Calculations on diffusion of interstitial cobalt in bulk 2H-tungsten disulphide (q = +1, unpaired electrons: 2) with CCSD(T) embedded in RPA+ (remark: In earlier runs, with structures that HSE06 relaxed itself, its barrier was 0.54 eV, so r2SCAN's may not suit this or the later methods; The program warned of gap_may_close; The program warned of embedding_open_shell_cut and gap_may_close; this method missed its lab check) yield a migration barrier in the (0 0 1) plane of 0.57 eV. With DFT-r2SCAN, we obtain for diffusion of interstitial lanthanum in zinc-blende ZnSe (q = +3) (remark: this method missed its lab check) a migration energy barrier for 3D percolation of 0.56 eV. Calculations on diffusion of interstitial nickel in fluorite-type calcium fluoride (q = 0) with DFT-r2SCAN (remark: this method missed its lab check) yield a migration energy barrier for 3D percolation of 0.64 eV. Calculations on diffusion of interstitial lithium in ordered zinc-blende Si0.5Ge0.5 (q = +1) with CCSD(T) embedded in RPA+ (remark: The region's orbitals weren't clearly set apart from the rest in both structures, so the two regions may not be alike; The program warned of embedding_orbital_count_uncertain) yield a migration energy barrier for 3D percolation of 0.59 eV. With HSE06 on a learned potential's paths, we obtain for oxygen vacancy diffusion in ordered Ba0.25Sr0.75TiO3 [No. 123] (ion charge: -2, path: the easiest) an activation energy for migration of 0.58 eV. Calculations on zinc vacancy diffusion in monoclinic zinc metasilicate pyroxene (ion charge: 2, path: the easiest) with r²SCAN on a learned potential's paths yield an activation energy for migration of 0.74 eV. With DFT-HSE06, we obtain for diffusion of interstitial magnesium in diamond-cubic carbon (q = +2) a migration energy (Em) for three-dimensional transport of 2.11 eV. Calculations on diffusion of interstitial phosphorus in zinc-blende gallium antimonide (q = -1) with DFT-HSE06 (remark: The final single points moved r2SCAN's barrier by +0.25 eV, so it depends on the k-points, or on which electronic state a run finds) yield a migration energy barrier for 3D percolation of 0.85 eV.